{"formula": "gas-phase dissociative electron attachment e⁻ + Zr(NMe2)3(O2CH) → Zr(NMe2)2(O2CH)⁻ + NMe2", "xc": "r2SCAN-D4//ωB97X-D3(BJ)", "remark": "not checked against measurements", "thermochemical threshold E_th(0 K) [eV]": 3.42}
{"formula": "gas-phase dissociative electron attachment e⁻ + AlCl2(OtBu) → AlCl(OtBu) + Cl⁻", "xc": "CCSD(T)//ωB97X-D3(BJ)", "remark": "not checked against measurements", "thermochemical threshold E_th(0 K) [eV]": 1.53}